Simulation summary

| formula | system | functional | remark | result |
|---|---|---|---|---|
| amorphous SiO2 with 4.1 F per nm² | reaction MoCl5 → MoCl4* + Cl* (opening one of the surface's Si-O bonds), 1.45 nm² cell, gas at 10 Pa | transition-state theory on rev-vdW-DF2//r2SCAN+rVV10 | this method missed its lab check on sticking probabilities; one patch of a glass that a learned potential made; the product can fall back, so it assumes a further step that takes 1 s; the slab has a lower form; with estimated vibrations | log10 of the net rate per site in s⁻¹, ignoring competing reactions (150 °C) -10.7; log10 of the net rate per site in s⁻¹, ignoring competing reactions (250 °C) -11.0; log10 of the net rate per site in s⁻¹, ignoring competing reactions (350 °C) -11.6; log10 of the net rate per site in s⁻¹, ignoring competing reactions (450 °C) -11.9 |
| clean ruthenium (0001) surface | reaction Hf(NMe2)4 → Hf(NMe2)3* + NMe2* (Hf(NMe2)4 = tetrakis(dimethylamido)hafnium) at a full inhibitor layer of pyridine (bound by pyridine → pyridine*; 2.5 per nm²), lateral cell area 1.57 nm², under 10 Pa of gas | transition-state theory on rev-vdW-DF2//r2SCAN+rVV10 | not checked against measurements; from a constrained structure, not a true saddle; the final products' energy is unknown; with estimated vibrations | log10 of the net rate per site in s⁻¹, ignoring competing reactions (150 °C) -25.1; log10 of the net rate per site in s⁻¹, ignoring competing reactions (250 °C) -21.6; log10 of the net rate per site in s⁻¹, ignoring competing reactions (350 °C) -19.2 |
| a-Si3N4 surface bearing 4.3 NH2 groups and 4.3 NH groups per nm² | reaction [C2H3O2]* + Mo(MeCp)(CO)2(NO) → [C2H3O2]Mo(MeCp)(CO)(NO)* + CO (Mo(MeCp)(CO)2(NO) = dicarbonyl(methylcyclopentadienyl)(nitrosyl)molybdenum) at a full inhibitor layer of acetic acid (bound by AcOH + NH2* → C2H3O2* + NH3; 4.3 per nm²), lateral cell area 1.16 nm², under 10 Pa of gas | transition-state theory on HSE06-D3(BJ)//r2SCAN+rVV10 | not checked against measurements; an unconfirmed saddle; its edge-sharing tetrahedra may be unusually reactive; one patch of a glass that a learned potential made; the slab has a lower form; with estimated vibrations | log10 of the net rate per site in s⁻¹, ignoring competing reactions (150 °C) -16.3; log10 of the net rate per site in s⁻¹, ignoring competing reactions (250 °C) -13.5; log10 of the net rate per site in s⁻¹, ignoring competing reactions (350 °C) -11.6 |